DFT results

## Mg₃CuO₄ (space group No. 221), Fe dopant on a Mg site (FeMg), 1/12 substitution
hybrid DFT (HSE06) results
maximum atom-resolved spin moment: 4.195 μB

## TiPtSe₃Te, As dopant on a Te site (AsTe) in a sheet, 1/6 substitution
DFT-PBE results
remark: doubtful
vacuum work function: 4.5 eV

## VSSe (space group No. 156)
SCAN results
average DOS within approximately ±0.2 eV of the Fermi level: 0.734 states/eV per atom

## SrCdSbF(100) surface (space group No. 129), 4.4 Å thick
HSE06@PBE results
electron affinity: 3.0 eV

## Bi2InSbTe6, sheet
DFT (r2SCAN) results
remark: doubtful
electron affinity: 4.5 eV

## IrSn4 (space group Ccce)
rev-vdW-DF2 results
remark: doubtful
average DOS within approximately ±0.2 eV of the Fermi level: 0.444 states/eV per atom

## InGa₅P₆ (space group No. 1)
DFT-PBE results
length of lattice vector a: 3.931 Å
lattice constant b: 6.477 Å
unit-cell edge length c: 10.42 Å

## MgCd₃Zn₂O₆ (space group No. 156)
WC results
calculated occupied-unoccupied gap: 0.000 eV

## ZrSnS4 (space group P2/m), sheet, 2 layers
PW91 results
remark: doubtful: the gap is so narrow that the bands may be crossed or inverted
calculated bandgap: 0.1 eV

## Al₄P₂AsSb(112̄0) surface (space group No. 160), 4.1 Å thick
r2SCAN+D3(BJ) results
electron affinity: 3.7 eV

## TiTaCN(112̄0) surface (space group No. 160), 9.2 Å thick
optB86b-vdW results
vacuum work function: 3.8 eV

## ZnCr2O2Se2 (space group Cm), P substituting for Se (site 2 of 3), 1 in 8
DFT (r2SCAN) results
calculated width of the largest electronic gap close to EF: 0.460 eV
calculated occupied-unoccupied gap: 0.141 eV

## VW₃(010) surface (space group No. 65), 6.7 Å thick
WC results
remark: doubtful: it includes the strain energy of another functional's geometry
surface energy per unit area: 3.5 J/m²

## In₃Al₂P₄Sb(010) surface (space group No. 8), 6.2 Å thick
HSE06@PBE results
electron affinity: 4.5 eV

## WCrP₂ (space group No. 156)
DFT (r2SCAN) results
calculated bandgap: 0.0 eV

## Ge₃Si₃N₈ (space group No. 174), neutral N-on-Ge antisite defect (NGe), 28-atom supercell, referenced to the pure elements
MACE-MPA-0 (machine-learned potential) results
formation energy E_f: 7.5 eV

## RbAlHf₂O₆ (space group No. 123)
DFT-PBE results
length of lattice vector a: 5.970 Å
unit-cell edge length c: 4.087 Å
calculated density: 6.445 g/cm^3
mean NN distance: 2.038 Å
average distance between each O atom and its closest neighbour: 1.911 Å

## Mg₃S₂Se (space group No. 164), P dopant on a Se site (PSe), 1/4 substitution
hybrid DFT (HSE06) results
remark: doubtful
net magnetic moment of the simulation cell (spin only): 0.000 μB
maximum atom-resolved spin moment: 0.000 μB

## AgAl(112̄0) surface (space group No. 166), 5.9 Å thick
DFT-PBE results
average DOS within approximately ±0.2 eV of the Fermi level: 0.315 states/eV per atom

## TiS2 (space group I-42d)
DFT-PBE results
calculated min. direct gap: 1.786 eV

## Li2Ga2SiGe (space group P-4m2), neutral Ga-on-Si antisite, 24-atom cell, from the pure elements
MACE-MPA-0 (machine-learned potential) results
formation energy E_f: -0.3 eV

## InGaAlN₃ (space group No. 156), neutral In-site vacancy (VIn) (site 2 of 2), 36-atom supercell, referenced to the pure elements
DFT (LDA) results
remark: doubtful: it includes the strain energy of another functional's geometry
formation energy E_f: 6.1 eV

## Sn2GeC (space group P-4m2)
DFT-PBEsol results
average DOS within approximately ±0.4 eV of the Fermi level: 0.205 states/eV per atom
energy relative to the composition-weighted average of SnGe and SnC in their F4̄3m forms: 237.8 meV atom⁻¹

## delta-GaSe (space group P63mc)
PBE+D3(BJ) results
length of lattice vector a: 3.779 Å
unit-cell edge length c: 31.82 Å
measured: a = 3.755, c = 31.99 Å (δ, single crystal, X-ray diffraction)

## face-centered cubic Ru(111) surface, 10.9 Å thick
CHGNet 0.3.0 (machine-learned potential) results
surface energy per unit area: 1.6 J/m²

## Cd4SSe3 (space group P3m1), Te substituting for Se (site 2 of 3), 1 in 12
DFT (r2SCAN) results
length of lattice vector a: 4.317 Å
unit-cell edge length c: 14.08 Å
average distance from the dopant site to its 4 nearest neighbors: 2.782 Å
relative change in volume per atom: 1.294 %

## InGaSeTe, ultrathin sheet
DFT-PBEsol results
length of lattice vector a: 4.010 Å
thickness t measured between outermost atomic centres: 5.196 Å

## SnSSe (space group No. 12), ultrathin sheet, number of layers: 2
PBEsol+D3 results
ionization energy: 6.3 eV

## 1T-TaS₂, ultrathin sheet, number of layers: 3
PBE+D3(BJ) results
cleaving energy: 0.6 J/m²

## PdPtCu₆ (space group No. 225)
DFT-PBEsol results
formation energy from the elements: -0.1 eV atom⁻¹

## In₂Si₂₅C₂₇ (space group No. 44), middle dopant pair
DFT-PBEsol results
closest separation of the In atom pair: 4.411 Å

## SnPb3Te4 (space group Pm-3m), neutral Pb-on-Sn antisite, 32-atom cell, from the pure elements
PET-OMat-S (machine-learned potential) results
formation energy E_f: -0.3 eV